First-principles data

Calculations on a (11-20)-oriented surface of MgRh6As4 (P-6m2) (MgRh2As2-terminated, with Rh beneath and, on the other side, Rh-terminated, with RhAs beneath) with r2SCAN yield a mean surface energy of 1.48 J/m² and a mean tensile surface stress averaged over directions of 1.4 N/m. Calculations on a (010)-oriented surface of SrMg9Ga3 (C2/m) (terminated by half a layer of SrMgGa, with 2 Mg beneath) with r2SCAN yield a surface energy of 0.83 J/m2. Calculations on a (001)-oriented surface of zirconium monosulfide (I41md) (Zr-terminated, with S beneath, from the bulk band edges) with HSE06 yield an ionization energy of 4.63 eV. Calculations on a (0001)-oriented surface of Ti3Rh2In3 (P-62m) (Rh2In3-terminated, with 3 Ti beneath and, on the other side, terminated by 3 Ti, with Rh2In3 beneath) with r2SCAN yield a mean surface energy of 1.76 J/m² and a mean tensile surface stress averaged over directions of 0.5 N/m.